Simulation summary

r²SCAN+U gives Co2MnV3(PO4)6 [P1] a nearest-neighbour P–O distance of 1.49 Å, a nearest-neighbour V–O distance of 1.82 Å, a nearest-neighbour Mn–O distance of 1.88 Å and a nearest-neighbour Co–O distance of 2.05 Å.

r2SCAN meta-GGA predicts that monoclinic Ti4Zr2N3S3 [C2/c, No. 15] has a V/N of 13 Å3/atom.

r²SCAN + SOC predicts that trigonal CrInCu2O4 [P-3m1, No. 164] has a Cr orbital moment for magnetization along the c axis of -0.027 μB and a chromium orbital moment m_orb for S ∥ a of -0.025 μB.

r2SCAN meta-GGA predicts that thortveitite-type scandium pyrogermanate [C2/m, No. 12] has an electron occupation of the 3d subshell per scandium atom of 1.1, a centre of gravity of the occupied Sc 3d states with respect to the top of the valence band of -2.36 eV, an electron occupation of the 4s subshell per germanium atom of 0.5, a centre of gravity of the occupied Ge 4s states with respect to the top of the valence band of -6.81 eV, an electron occupation of the 4p subshell per germanium atom of 0.9 and a centre of gravity of the occupied Ge 4p states with respect to the top of the valence band of -3.75 eV.

r2SCAN meta-GGA gives tetragonal Pd14MnW [P4/mmm, No. 123] a Mn spin moment magnitude (with SOC) of 4.16 μB and a total ms (with SOC) of 4.66 μB per formula unit.

r2SCAN meta-GGA gives tetragonal TaTi2Sc [P4/mmm, No. 123] a color coordinate L* of 76, an a* of 0.00, a colour coordinate b* of 2 and a chroma (C*ab) of 3.

r2SCAN meta-GGA predicts that monoclinic SnCu5 [C2/m, No. 12] has a bulk modulus B0 of 137 GPa.

r2SCAN meta-GGA gives orthorhombic BiRh3Te [Pmc21, No. 26] an interband part of Im ε(ω) at a photon energy of 0.5 eV of 36, an interband part of Im ε(ω) at a photon energy of 0.75 eV of 32, an interband part of Im ε(ω) at a photon energy of 1 eV of 38, an interband part of Im ε(ω) at a photon energy of 1.25 eV of 35, an interband part of Im ε(ω) at a photon energy of 1.5 eV of 28 and an interband part of Im ε(ω) at a photon energy of 2 eV of 25.

r2SCAN meta-GGA predicts that monoclinic GaPt2Ca2Ge3 [Cm, No. 8] has a V/N of 19 Å3/atom.

r2SCAN meta-GGA predicts that trigonal Zr6ON [P-31c, No. 163] has a ⟨V_Bader⟩(Zr) of 20.4 Å³, a ⟨V_Bader⟩(O) of 10.6 Å³ and a ⟨V_Bader⟩(N) of 11.8 Å³.

r²SCAN + SOC gives PtSO4 [I222] a spin splitting of the valence band of 19 meV, a spin-splitting parameter α of the valence band of 0.10 eV Å, a conduction-band spin splitting of 9 meV and a SOC-induced spin-splitting parameter α (conduction band) of 0.16 eV Å.

r2SCAN meta-GGA predicts that rhombohedral Al2Fe2V3 [R-3m, No. 166] has a ⟨V_Bader⟩(V) of 12.0 Å³, a ⟨V_Bader⟩(Fe) of 17.7 Å³ and a ⟨V_Bader⟩(Al) of 9.2 Å³.

r2SCAN meta-GGA gives tetragonal Ga2ZnSc [P4/mmm, No. 123] a bulk modulus B0 of 90 GPa.

r2SCAN meta-GGA predicts that the 119Sn Mössbauer spectrum of tetragonal SnIn2PtBa [I4mm, No. 107] has a Sn Mössbauer shift δ (w.r.t. CaSnO3 or SnO2) of 2.12 mm/s, a QS(Sn) of 0.25 mm/s, a main component Vzz of the EFG tensor at Sn of -3.05 ×10²¹ V/m² and a tin electric field gradient (EFG) asymmetry parameter of 0.00.

r²SCAN+rVV10 predicts that monoclinic AuMgTlSe2 [P2/c, No. 13] has a V/N of 26 Å3/atom.

r²SCAN+rVV10 gives tetragonal LaBa4Se5 [I4/mmm, No. 139] an unscreened plasma energy of the conduction electrons of 2.10 eV, a smallest principal Drude plasma energy ħω_p of 1.05 eV, a first (lowest) plasmon energy of 0.96 eV, an interband absorption onset energy of 1.04 eV, a width Δ(ħω) of the transparency band above the plasmon of 0.08 eV and a total solar absorptance of an opaque surface of 80 %.